{"formula": "C", "sg": "Fd-3m", "case": "O on C's site next to a vacancy of C, charge 0, spin 1, about C3v symmetry, nucleus: C with 3 C at 1.49 to 1.50 Å, with the most spin, mean of 3 alike", "xc": "PBEsol on HSE06 geometries", "¹³C isotropic hyperfine parameter a_iso [MHz]": 113, "¹³C anisotropic hyperfine parameter b (A∥ = a + 2b) [MHz]": 25.4, "Voronoi atomic spin population ρ [electrons]": 0.486}
{"formula": "amorphous InGaZnO4 of low density (5.24 g/cm³)", "case": "Zn atom (bonded to 4 O; 2.94 Å from the defect) at interstitial H (charge -1; as H on metal; nearest metals Ga at 1.6 Å, In at 2.7 Å, Ga at 2.7 Å, Ga at 2.9 Å and Zn at 2.9 Å)", "xc": "LAK on r²SCAN geometries", "remark": "such values missed their lab check; a learned potential made the glass; usually not the lowest form at this charge", "⁶⁷Zn quadrupolar coupling constant C_Q [MHz]": 33.2}
{"formula": "alpha-quartz SiO2", "sg": "P3221", "case": "B on Si's site next to a vacancy of O, net spin 0 μB at charge +1 and 1 μB at charge 0, in a metastable form at charge 0", "xc": "r²SCAN + one-dimensional multiphonon theory with HSE06 coupling", "remark": "one vibration describes it poorly; such values missed their lab check badly, and real capture can be far faster", "hole capture cross-section σ_p at 300 K via direct multiphonon emission, defect charge q = 0 before capture [cm²]": 2.2e-20}
{"formula": "decomposition of an adsorbed C6 chain to adsorbed CCCC and adsorbed C2 on IrAl(110) with mixed Al/Ir termination", "case": "chain-C6: a chain of bare carbon atoms", "xc": "RPBE//rev-vdW-DF2", "remark": "not checked against measurements", "energy change of the surface reaction, each species adsorbed on its own [eV]": -0.03}
{"formula": "tetragonal (P42/nmc) phase of HfO2 doped with Gd on 6.25% of cation sites, with 1.56% of the O sites vacant for charge compensation", "case": "in-plane lattice fixed to the polar phase's (001) plane at -3% biaxial strain, most stable orientation of this phase, one Hf30Gd2O63 special quasirandom structure", "xc": "LDA", "remark": "not checked against measurements", "one third of the trace of the optical dielectric tensor": 5.19}
{"formula": "single Mo atom on Se-deficient freestanding monolayer InSe, one Se atom removed from the top surface", "xc": "rev-vdW-DF2 on r²SCAN+rVV10 geometries", "remark": "the same calculation in r2SCAN+rVV10 missed its lab check; the highest hop lies on one face, not in the crossing", "saddle-point energy for permeation relative to the free atom [eV]": -1.63, "saddle-point energy for permeation through the sheet, relative to an adatom on the pristine sheet [eV]": -0.36}
{"formula": "CH2CHC adsorbed on Si-terminated ZrSi2(021) (axes c < a < b)", "xc": "rev-vdW-DF2", "shortest adsorbate-to-substrate C–Si bond distance [angstrom]": 1.87, "shortest adsorbate-to-substrate C–Zr bond distance [angstrom]": 2.34, "maximum C-C bond length within the adsorbate [angstrom]": 1.50, "length of the C–H bond in the adsorbed state [angstrom]": 1.10}
{"formula": "W(110) with 0.9 F/nm² on the terrace", "case": "etch step *WOF3 + *F → WOF4(g) (the W is an adatom, and takes F from the terrace), 1.13 nm^2 surface supercell", "xc": "r²SCAN+rVV10", "remark": "not checked against measurements", "reaction energy to the separated products [eV]": 4.06, "reaction energy to the adsorbed products, before desorption [eV]": 0.72, "desorption energy of the gaseous reaction product [eV]": 3.34}
{"formula": "tetragonal (P42/nmc) phase of ZrO2 doped with Sr on 3.12% of cation sites, with 1.56% of the O sites vacant for charge compensation", "case": "in-plane lattice fixed to the polar phase's (001) plane at -2% biaxial strain, most stable orientation of this phase, one Zr31SrO63 special quasirandom structure", "xc": "r²SCAN+rVV10", "remark": "this method missed its lab check", "ΔE relative to the polar Pca2_1 film [meV per formula unit]": 14.0}
{"formula": "hydrogen adatom on silicon-precovered iridium (111) (16.5 × 10¹⁴ Si atoms/cm²)", "case": "cell cross-section 1.03 nm^2", "xc": "rev-vdW-DF2", "remark": "the layer has a lower arrangement that the search missed; the layer is metastable", "shortest adsorbate-to-substrate H–Si bond distance [angstrom]": 1.50}
{"formula": "HfO2:Gd (12.5 cat%) in the monoclinic P21/c phase with compensating V_O on 3.12% of sites", "case": "in-plane lattice fixed to the polar phase's (111) plane at +2% biaxial strain, most stable orientation of this phase, one Hf28Gd4O62 special quasirandom structure", "xc": "PBEsol", "remark": "not checked against measurements", "shortest cell edge in the pseudocubic setting [angstrom]": 5.003, "intermediate axis length of the pseudocubic unit cell [angstrom]": 5.143, "largest pseudocubic lattice parameter [angstrom]": 5.326}
{"formula": "amorphous indium gallium zinc oxide with an atomic ratio of In:Ga:Zn = 1:3:6", "case": "Zn atom (bonded to 4 O; 3.12 Å from the defect) at interstitial H (charge -1; as a hydroxyl; nearest metals Zn at 2.5 Å, Ga at 2.5 Å, In at 2.6 Å, Zn at 2.6 Å and Zn at 2.9 Å)", "xc": "HSE06 on r²SCAN geometries", "remark": "such values missed their lab check; a learned potential made the glass; metals trap two of the electrons, and in HSE06 such forms are almost never as stable as charge +1; includes a lasting rearrangement of the glass", "⁶⁷Zn quadrupolar coupling constant C_Q [MHz]": -26.7}
{"formula": "a-Al2O3 (7.2 OH/nm²)", "case": "surface O atom (bonded to 3 Al, and to Hf of the adsorbate; 1.8 Å below the adsorbate-free surface's top heavy atom) beside intact adsorbed HfF4, surface coverage 0.90 nm⁻²", "xc": "PBEsol ΔSCF on r²SCAN+rVV10 geometries", "remark": "its lab check passed, but had no case like this; one small patch, and a learned potential made the glass; the surface is metastable, as it has a lower form; a bond of the surface opens", "O 1s XPS peak position on a binding-energy scale zeroed at the adsorbate-free surface's vacuum level and calibrated with one measured line [eV]": 536.08, "O 1s relative binding energy (substrate line set to zero) [eV]": 0.03}
{"formula": "wurtzite GaN with Zr on 6.25% of the cation sites and compensating vacancies on 2.08% of the cation sites", "case": "stress-free, one quasi-random Ga44Zr3N48 cell", "xc": "PBEsol", "remark": "not checked against measurements", "v_L along c at constant D [km/s]": 7.50}
{"formula": "monoclinic HfO2", "sg": "P21/c, No. 14", "case": "Os_Hf, total spin moment of 1 μB in the -1 charge state and 0 μB in the -2 charge state", "xc": "r2SCAN", "remark": "this method missed its lab check", "E(-/2-) - E_VBM [eV]": 3.81, "E_CBM - E(-/2-) [eV]": 0.77}
{"formula": "Ga2O3 with an amorphous structure", "case": "O atom (neighbours Ga at 1.84 Å (which has 4 O), Ga at 1.87 Å (4 O), Ga at 2.08 Å (5 O); 3.33 Å from the defect) at an O vacancy (charge +2; the missing O was bonded to 3 Ga; nearest metals Ga at 2.2 Å, Ga at 2.3 Å, Ga at 2.7 Å, Ga at 3.3 Å and Ga at 3.8 Å), 1 eV smearing, energy calibration from the experimental ZnO peak position", "xc": "r²SCAN with a full core hole", "remark": "such values missed their lab check; a learned potential made the glass", "oxygen K-edge XAS onset (0.25 Mb cross-section threshold) [eV]": 532.56, "centroid energy of the O K-edge absorption spectrum between 528 and 548 eV [eV]": 538.70, "E_peak (O K-edge XAS, peak 1 of 2) [eV]": 534.5, "O K-edge absorption peak energy (2nd of 2 peaks) [eV]": 540.6}
{"formula": "β-Si3N4(0001) with 6.0 OH and 6.0 NH per nm², carrying the product of O-H* + Ru(EtCp)2 → O-Ru(EtCp)* + EtCpH", "case": "H2 adsorbed, 1.50 nm² periodic slab, gas held at 10 Pa", "xc": "transition-state theory on HSE06-D3(BJ)//r²SCAN+rVV10", "remark": "not checked against measurements; includes a rearrangement of the surface; the slab has a lower form", "log10(equilibrium coverage) of the molecularly adsorbed species at 250 °C, as a fraction of sites and with reactions neglected": -6.3}
{"formula": "isolated neutral O–Tc diatomic system", "case": "head-on impact, CM-frame energies, lowest electronic state obtained", "xc": "scalar-relativistic MP2", "remark": "not checked against measurements", "minimum internuclear distance at a collision energy of 1000 eV [angstrom]": 0.4397}
{"formula": "O interstitial solute at the 77° (9 -5 -4 -3)/(-3 8 -5 -7) asymmetric GB in hcp-Ru", "case": "MLFF-screened site, rank 1 out of 116 counting from the most stable, areal solute concentration 1.09 atoms/nm²", "xc": "r²SCAN + Landauer transport", "remark": "this method missed its lab check on pure metals' clean boundaries", "solute-induced increase in specific grain boundary resistance [fΩ m²]": 0.039, "specific resistance [fΩ m²]": 0.743, "mean electron reflection probability for incidence from the (9 -5 -4 -3) grain [%]": 52.4, "mean electron reflection probability for incidence from the (-3 8 -5 -7) grain [%]": 56.0, "Landauer conductance per unit cross-sectional area [×10¹⁵ S/m²]": 0.7294}
{"formula": "bixbyite In2O3", "case": "(N_O–Ge_In) defect complex, charge +1, spin 1/2, on the In site with 6 O at a mean 2.18 Å, about C1 symmetry, nucleus: Ge with 5 O at 1.93 to 1.99 Å and 1 N at 1.96 Å, part of the defect, 1.96 Å from the atom with the most spin", "xc": "PBEsol on HSE06 geometries", "remark": "this charge is never the stable one", "⁷³Ge NQCC (eQV_zz/h) [MHz]": 29.5, "Voronoi atomic spin population ρ [electrons]": -0.007}
{"formula": "the gas-phase reaction TiCp(OMe)3 + SiH4 → TiCpH(OMe)2 + SiH3(OMe)", "xc": "transition-state theory on ωB97M-V//PBE0-D3(BJ)", "remark": "not checked against measurements", "decadic logarithm of the rate per molecule (s⁻¹) at T = 200 °C with 100 Pa of the co-reactant": -4.3, "decadic logarithm of the rate per molecule (s⁻¹) at T = 300 °C with 100 Pa of the co-reactant": -3.3, "decadic logarithm of the rate per molecule (s⁻¹) at T = 400 °C with 100 Pa of the co-reactant": -2.6}
{"formula": "reaction Ti(C6H6)* → Ti(cyclo[CCHCHCHCHCH])* + H* on N/Ti-terminated TiN(100)", "xc": "rev-vdW-DF2", "remark": "this method missed its lab check", "E_TS − E_IS, with the adsorbed reactant as initial state [eV]": 1.53}
{"formula": "*Ta(NH2)Br2 → *Ta(HBr)(NH)Br on ε-TaN(10-11) (N-terminated)", "xc": "harmonic transition-state theory on optB88-vdW//rev-vdW-DF2", "remark": "the same calculation in rev-vdW-DF2 missed its lab check on barriers; only an estimate, as no saddle converged", "200 °C forward rate constant, log10(k/s⁻¹)": -1.7, "300 °C forward rate constant, log10(k/s⁻¹)": 0.9, "400 °C forward rate constant, log10(k/s⁻¹)": 2.7, "log10 k_r (s⁻¹) for the reverse reaction at 300 °C": 12.9}
{"formula": "CH3CCHCCH2 adsorbed on Si-terminated PtSi(011) (axes b < a < c)", "xc": "RPBE//rev-vdW-DF2", "remark": "the same calculation in rev-vdW-DF2 missed its lab check", "formation energy referenced to gas-phase CH4 and H2 [eV]": 5.47}
{"formula": "amorphous indium gallium zinc oxide with an atomic ratio of In:Ga:Zn = 4:2:3", "case": "Zn atom (bonded to 3 O and 1 H; to 4 O without the defect; 1.78 Å from the defect) at an O vacancy holding one H (charge -1; as H on metal; the missing O was bonded to 2 In and 2 Zn; nearest metals Zn at 1.8 Å, Zn at 1.9 Å, In at 2.1 Å, In at 2.5 Å and Zn at 3.6 Å)", "xc": "r2SCAN", "remark": "not checked against measurements; a learned potential made the glass; it may ionize in a larger cell; metals trap two of the electrons, and in HSE06 such forms are almost never as stable as charge +1; without the cell's charged background, about 0.2 eV higher per unit of positive charge; with the core hole its sign may differ", "Zn 1s binding energy shift in the initial-state approximation, relative to the Zn mean in the pristine film [eV]": 0.45, "Zn 1s binding energy shift without final-state effects, relative to the same atom in the absence of the defect [eV]": 0.51}
{"formula": "the gas-phase reaction SiCl(CH3)3 + cyclo[OSiH2OSiH2] → Si(CH3)3(OSiH2OSiH2Cl)", "case": "second reactant: a molecular model of a siloxane ring of two Si; surface modeled: silica", "xc": "CCSD(T)//ωB97X-D3(BJ)", "remark": "not checked against measurements", "heat of reaction ΔH at 298 K [kJ mol⁻¹]": -138.7}
{"formula": "amorphous In-Ga-Zn oxide (In:Ga:Zn = 3:2:1)", "case": "O atom (bonded to 2 In, 1 Ga and 1 Zn at 1.87 to 2.22 Å), defect-free, quenched sample 2", "xc": "r2SCAN", "remark": "such values missed their lab check; a learned potential made the glass", "¹⁷O quadrupolar coupling constant C_Q [MHz]": -1.33, "electric field gradient asymmetry parameter": 0.52}
{"formula": "P4mm BaTiO3(001) slab between two IrO2-terminated SrIrO3(001) electrodes held at the same potential", "case": "monodomain ferroelectric of 17 cation planes with BaO terminations, cubic-perovskite-type SrIrO3 epitaxially strained to it, atomically sharp interfaces", "xc": "spin-polarized r²SCAN+rVV10 on geometries relaxed without spin", "remark": "the same calculation in r2SCAN+rVV10 missed its lab check; a band edge is near the Fermi level in r2SCAN+rVV10, so carriers may spill into the film; includes any change in the interface's bonding", "change in electron barrier height on polarisation reversal (pointing away from the electrode minus towards it) [eV]": 0.72}
{"formula": "amorphous indium gallium zinc oxide with an atomic ratio of In:Ga:Zn = 4:1:1", "case": "O atom (bonded to 2 In and 2 Zn; 3.15 Å from the defect) at an O vacancy (charge +2; the missing O was bonded to 3 In and 1 Zn; nearest metals In at 2.4 Å, In at 2.4 Å, In at 2.5 Å, Zn at 2.5 Å and Zn at 3.2 Å)", "xc": "LAK on r²SCAN geometries", "remark": "such values missed their lab check; a learned potential made the glass; the sign means little, as η is near 1", "¹⁷O quadrupolar coupling constant C_Q [MHz]": 2.84}
{"formula": "cuprite (Cu2O)", "case": "Na_Cu, each chemical potential set to the energy per atom of the pure element", "xc": "rev-vdW-DF2 with HSE06 band edges", "remark": "not converged with the cell's size; not checked against measurements", "formation energy (E_F = E_g/2) [eV]": -1.17, "defect charge state q (E_F at midgap) [e]": 0.00}
{"formula": "diamond cubic Si", "sg": "Fd-3m", "case": "Ga on Si's site next to interstitial C, charge 0, C2v symmetry, local vibrational mode: the 2nd highest of 2, mainly a stretch of Ga-C", "xc": "HSE06 at r²SCAN's lattice", "vibrational wavenumber in the harmonic approximation using a cell with 64 sites and a single k point [cm⁻¹]": 662}
{"formula": "amorphous indium gallium zinc oxide with an atomic ratio of In:Ga:Zn = 2:2:1", "case": "Zn atom (bonded to 4 O at 1.95 to 2.08 Å), defect-free quenched configuration #1", "xc": "r2SCAN", "remark": "such values missed their lab check; a learned potential made the glass", "⁶⁷Zn quadrupolar coupling constant C_Q [MHz]": 27.0, "electric field gradient asymmetry parameter": 0.17}